{"formula": "methylated amorphous SiO2 (a model of SiOCH), with 2.8 Si-CH3 and 1.4 OH per nm²", "case": "reaction O-[C4H12NSi]* + Ru(EtCp)(dmpd) → O-Ru(EtCp)* + [C4H12NSi]dmpd (Ru(EtCp)(dmpd) = (2,4-dimethylpentadienyl)(ethylcyclopentadienyl)ruthenium) at a full inhibitor layer of bis(dimethylamino)dimethylsilane (bound by SiMe2(NMe2)2 + H* → SiC4H12N* + C2H7N; 0.7 per nm²), 1.45 nm² cell, gas at 10 Pa", "xc": "transition-state theory on HSE06-D3(BJ)//r2SCAN+rVV10", "remark": "not checked against measurements; a higher saddle may lie on the way; one patch of a glass that a learned potential made; the slab may have a lower form; with estimated vibrations", "log k (base 10, k in s⁻¹) for the surface reaction from the adsorbed state at 250 °C": -19.5}
{"formula": "amorphous Al₂O₃ surface with an OH density of 7.2 nm⁻²", "case": "reaction O-H* + SiH3Cl → O-SiH2Cl* + H2, 1.11 nm² cell, gas at 10 Pa", "xc": "transition-state theory on optB88-vdW//r2SCAN+rVV10", "remark": "r2SCAN+rVV10 missed its lab check on sticking probabilities; a higher saddle may lie on the way; includes a surface proton's move; one patch of a glass that a learned potential made; other bonds change too; the slab has a lower form; with estimated vibrations", "log k (base 10, k in s⁻¹) for the surface reaction from the adsorbed state at 250 °C": 3.4}
{"formula": "bare Ru(0001) surface", "case": "reaction Ru(tmm)(CO)3 → Ru(tmm)(CO)2* + CO* (Ru(tmm)(CO)3 = tricarbonyl(trimethylenemethane)ruthenium) at a full inhibitor layer of ethanethiol (bound by EtSH → C2H5S* + ½ H2; 6.3 per nm²), 1.57 nm² cell, gas at 10 Pa", "xc": "transition-state theory on rev-vdW-DF2//r2SCAN+rVV10", "remark": "not checked against measurements; a higher saddle may lie on the way; a spectator ligand has slipped on or left its metal; an unconfirmed saddle; the inhibitors move aside, over an unknown barrier; with estimated vibrations", "log k (base 10, k in s⁻¹) for the surface reaction from the adsorbed state at 250 °C": -12.7}
{"formula": "amorphous Si₃N₄ film surface with NH₂ and NH site densities of 4.3 and 4.3 nm⁻², respectively", "case": "reaction [C2H2N3]* + MoO2Cl2 → Cl* + [C2H2N3]MoO2Cl at a full inhibitor layer of 1,2,4-triazole (bound by triazole + NH2* → C2H2N3* + NH3; 3.4 per nm²), 1.16 nm² cell, gas at 10 Pa", "xc": "transition-state theory on ωB97M-V//r2SCAN+rVV10", "remark": "not checked against measurements; an unconfirmed saddle; its edge-sharing tetrahedra may be unusually reactive; one patch of a glass that a learned potential made; the slab has a lower form; with estimated vibrations", "log k (base 10, k in s⁻¹) for the surface reaction from the adsorbed state at 400 °C": -0.3}
{"formula": "amorphous HfO₂ surface with an OH density of 6.7 nm⁻²", "case": "reaction O-H* + Hf(MeCp)2Me2 → O-Hf(MeCp)Me2* + MeCpH (Hf(MeCp)2Me2 = dimethylbis(methylcyclopentadienyl)hafnium) at a full inhibitor layer of butanethiol (bound by BuSH + OH* → C4H9S* + H2O; 3.3 per nm²), less one molecule per cell,, 1.19 nm² cell, gas at 10 Pa", "xc": "transition-state theory on rev-vdW-DF2//r2SCAN+rVV10", "remark": "not checked against measurements; an unconfirmed saddle; one patch of a glass that a learned potential made; with estimated vibrations", "log k (base 10, k in s⁻¹) for the surface reaction from the adsorbed state at 250 °C": -1.0}